* rhombohedral Ca<sub>2</sub>Co<sub>3</sub>P in R-3m: PBEsol+SOC net magnetic moment 0.2 μB/atom
* orthorhombic FeNiO<sub>8</sub>Sb<sub>2</sub> in Cmmm: HSE06 net magnetic moment 0.3 μB/atom
* orthorhombic AgCo<sub>6</sub>Cu in Pmm2, at 5 GPa: PBEsol net magnetic moment 1.2 μB/atom
* hexagonal FeSbSc in P6<sub>3</sub>mc, spins ferromagnetic: r2SCAN net magnetic moment 0.6 μB/atom
* cubic CrGa in Fd-3m, on the lattice of CrAl: HISS net magnetic moment 0.0 μB/atom
* trigonal Cs<sub>2</sub>I<sub>6</sub>NaV in P-3m1, +3% shear strain between [1-100] and [0001]: MS0 net magnetic moment 0.2 μB/atom
* SrVF6 in R-3m, on the lattice of BaVF6: r2SCAN net magnetic moment 0.1 μB/atom
* MnC18N5H16O4 in P-1: HSE06 net magnetic moment 0.1 μB/atom
* CrSiS3 in R-3: LDA (remark: not the ground state) net magnetic moment 0.6 μB/atom
* trigonal IrMoO<sub>6</sub>Ru in P-3m1, at 4 GPa: r2SCAN net magnetic moment 0.2 μB/atom
* orthorhombic Al<sub>7</sub>CoTa<sub>2</sub>Ti<sub>2</sub> in Imm2: PBEsol net magnetic moment 0.0 μB/atom
* orthorhombic CrN<sub>4</sub>TiV<sub>2</sub> in Imma, Imma order with 46% unlike pairs: r2SCAN (remark: doubtful) net magnetic moment 0.4 μB/atom
* tetragonal Au<sub>4</sub>NiPt<sub>5</sub> in P4/mmm: BEEF-vdW net magnetic moment 0.2 μB/atom
* Hf2CrRh in P4/mmm: r2SCAN+SOC net magnetic moment 0.2 μB/atom
* tetragonal Au<sub>4</sub>CeGaZn in P4<sub>2</sub>/mmc: LDA net magnetic moment 0.1 μB/atom
* cubic Ba<sub>2</sub>MnO<sub>6</sub>Te in Fm-3m: r2SCAN net magnetic moment 0.5 μB/atom